MgScS2 (R-3m) was studied in PBEsol, where its B_0 equals 91 GPa.
Ag2In3Bi (Fmm2) was studied in SevenNet-l3i5 (machine-learned potential), where its B_0 equals 46 GPa.
Cr4AuGeC2 (P-6m2) was studied in PBEsol, where its B_0 equals 222 GPa.
Within PET-OMat-S (machine-learned potential), Mg4SnTe4Se (Cm) is found to have a B_0 of 30 GPa.